Simulation summary

BEEF-vdW run on Se₄TeZn₅ [#160] finished: hole mass (harmonic mean over directions) = 0.273 m_e
DFT (r2SCAN) run on Cu4ZnHgGe2S2Se6 [Cm], -1.5% biaxial strain in the (001) plane finished: energy relative to the unstrained cell = 3.933 meV/atom, mean in-plane stress, positive in tension = -1.851 GPa
PBEsol+DMFT run on CdMn₃Se₂Te₂ [#160], under 1 GPa pressure (remark: not the ground state) finished: largest lasting moment of a d shell in the paramagnet = 4.445 μB, largest instantaneous moment of a d shell = 4.492 μB
optB88-vdW run on BeHg₂Mg₂S₈Zn₃ [#6] (remark: doubtful: it includes the strain energy of another functional's geometry) finished: energy of formation = -0.92 eV per atom